Task: estimate the LDA result for an ultrathin sheet of ordered In$_{0.75}$Ga$_{0.25}$Se (No. 8) (1 layer) (remark: doubtful).
Answer: electron affinity 4.64 eV

Task: estimate the HSE06 result for the (11$\bar{2}$0) surface plane of ClSbSn$_2$ (No. 166) (9.0 Å film) (remark: doubtful: the step to a band edge, which was taken from another method's bands, may not hold here).
Answer: ionization potential 4.36 eV

Task: estimate the PBE result for MnFe3 (Cmmm).
Answer: lowest ω$_{opt}$(Γ) (< 0 if imaginary) 108.8 cm^-1

Q: What does PBE+D3 give for an ultrathin sheet of BiSbSe$_2$Te (No. 160) (1 layer) (remark: doubtful: it includes the strain energy of another functional's geometry)?
A: The formation energy from the elements is -0.18 eV atom⁻¹.